First-principles data

[HSE06+D3] BiSBr in P21/m, monoclinic, -0.8% (100) biaxial strain: distance from sulfur to the furthest atom in its first coordination sphere = 2.720 Å, perpendicular strain ε_⊥ along the (100) normal = 1.150 %
[r²SCAN] Cu2Te2S in C2/m, monoclinic, +1.5% (001) biaxial strain: distance from sulfur to the furthest atom in its first coordination sphere = 2.518 Å, perpendicular strain ε_⊥ along the (001) normal = -2.087 %
[r²SCAN] Y6Ge3Se2S in C2/m, +0.75% biaxial strain in the (001) plane: distance from sulfur to the furthest atom in its first coordination sphere = 2.939 Å, perpendicular strain ε_⊥ along the (001) normal = -0.545 %
[r²SCAN] AgBi3S6 in P-1, triclinic, uniaxial [010] strain of -1.6%: distance from sulfur to the furthest atom in its first coordination sphere = 3.042 Å, avg. transverse strain ε_T = 0.799 %
[PBEsol] Ag2SiS3 in Cc, monoclinic, at 2 GPa: distance from sulfur to the furthest atom in its first coordination sphere = 2.502 Å, ΔV/V = -3.007 %
[r²SCAN] TlInS in Cmcm, orthorhombic, -2.4% (001) biaxial strain: distance from sulfur to the furthest atom in its first coordination sphere = 2.578 Å, perpendicular strain ε_⊥ along the (001) normal = 0.158 %
[HSE06] NaAgHgGeSSe3 in P1, -1% biaxial strain in the (010) plane: distance from sulfur to the furthest atom in its first coordination sphere = 2.670 Å, perpendicular strain ε_⊥ along the (010) normal = 1.246 %
[HSE06+D3] SiSSe in Ima2, orthorhombic, at 6 GPa: distance from sulfur to the furthest atom in its first coordination sphere = 2.114 Å, ΔV/V = -25.18 %